DFT results

- thermal ALD of Mo on Mo(110) from Mo(PhEt)2, then HCHO, doses: 10 Pa for 2 s then 100 Pa for 10 s, with 5 s purges, PhEt: ethylbenzene: a mean-field microkinetic model on r2SCAN+rVV10//rev-vdW-DF2 (worse than guessing on published processes) (remark: this model missed its lab check; the model has no sink for the precursor's carbon, so any that stays limits growth; saturation is unsure, as dense layers rebuild the surface; no growth of Mo, with solid C favoured; that may be false, as this functional puts deposition too far uphill) net per-cycle Mo growth at 200 °C 0.00 atoms/nm², net per-cycle Mo growth at 300 °C 0.00 atoms/nm², net per-cycle Mo growth at 400 °C 0.00 atoms/nm²